First-principles data

crystal	symmetry	theory	formation energy [eV per atom]
In$_{6}$BiPt$_{3}$	Cm	DFT-HSE06	-0.40